Simulation summary

## Ta2CN [C2/m]
r2SCAN results
density of states within about 0.2 eV of the Fermi level: 0.289 states/eV per atom